SnO (space group No. 29)
functional: HSE06 with spin-orbit coupling
calculated band gap: 2.21 eV
measured: SnO (P4/nmm): band gap = 0.7 eV (indirect, approximate)

V2SiO5 (space group No. 70)
functional: r2SCAN+U
calculated band gap: 1.42 eV

Ba4Nb2O9 (space group P-3c1)
functional: G0W0 with spin-orbit coupling
calculated band gap: 5.41 eV

Y4Te7 (space group No. 111)
functional: DFT-HSE06
calculated band gap: 0.00 eV

Mg3WN4 (space group Pmn21)
functional: DFT-r2SCAN
calculated band gap: 4.11 eV

chalcopyrite AgAlS2 (space group No. 122)
functional: DFT-HSE06
calculated band gap: 3.19 eV
measured: band gap = 3.13 eV (chalcopyrite)

MgHgZn2S4 (space group I-42m)
functional: DFT-HSE06
calculated band gap: 2.68 eV

Aurivillius-phase BaBi2Ta2O9 (space group No. 139)
functional: DFT-HSE06
calculated band gap: 3.53 eV

Au3Si (space group No. 139)
functional: DFT-r2SCAN
calculated band gap: 0.00 eV

Gd2S3-type Y2O3
functional: DD-r2SCANH with spin-orbit coupling
calculated band gap: 5.18 eV
measured: Y2O3 (Ia-3): band gap = 5.6 eV (approximate)

RbBiSiS4 (space group No. 14)
functional: r2SCAN+rVV10
calculated band gap: 2.27 eV

Ca2BiScO6 (space group No. 14)
functional: DFT-HSE06
calculated band gap: 3.92 eV

Na2Ca3I8 (space group No. 12)
functional: G0W0 with spin-orbit coupling
calculated band gap: 5.94 eV

NaTlNiF6 (space group No. 163)
functional: DFT-HSE06
calculated band gap: 3.94 eV

AgMgGaSe3 (space group No. 21)
functional: DFT-HSE06
calculated band gap: 1.65 eV

AlTa2O6 (space group No. 136)
functional: r2SCANh
calculated band gap: 1.43 eV